{"formula": "indium zinc oxide (amorphous, 1 In per 3 Zn)", "case": "O atom (bonded to 2 In and 2 Zn; 3.05 Å from the defect) at an O vacancy holding two H (charge +2; as one H on metal and a hydroxyl; the missing O was bonded to 1 In and 3 Zn; nearest metals Zn at 2.0 Å, Zn at 2.3 Å, Zn at 2.4 Å, In at 2.4 Å and Zn at 3.2 Å)", "xc": "DFT (r2SCAN)", "remark": "not checked against measurements; a learned potential made the glass; without the cell's charged background, about 0.2 eV higher per unit of positive charge; with the core hole its sign may differ", "initial-state O 1s binding-energy shift (relative to its element's mean in the defect-free film) [eV]": -0.07, "initial-state O 1s binding-energy shift (relative to the same atom without the defect) [eV]": 0.06}
{"formula": "amorphous In-Ga-Zn oxide (In:Ga:Zn = 4:1:1)", "case": "O atom (bonded to 2 In and 1 Ga; to 2 In and 2 Ga without the defect; 3.30 Å from the defect) at an O vacancy holding one H (charge +1; as H on metal; the missing O was bonded to 2 In and 1 Ga; nearest metals In at 2.0 Å, In at 2.2 Å, Ga at 2.9 Å, In at 3.3 Å and In at 3.9 Å)", "xc": "DFT (r2SCAN)", "remark": "not checked against measurements; a learned potential made the glass; includes a lasting rearrangement of the glass; without the cell's charged background, about 0.2 eV higher per unit of positive charge; with the core hole its sign may differ", "initial-state O 1s binding-energy shift (relative to its element's mean in the defect-free film) [eV]": -0.53, "initial-state O 1s binding-energy shift (relative to the same atom without the defect) [eV]": -0.46}